Formula; Space group; System; Functional; Remark; Δγ per 1% of sites (dilute random solution estimate) [mJ/m²]
Pt; Fm-3m, #225; substitutional Rh on the Pt site at the (111) intrinsic stacking fault; r2SCAN meta-GGA; "this method missed its lab check; this method probably overstates the magnetism"; -1.6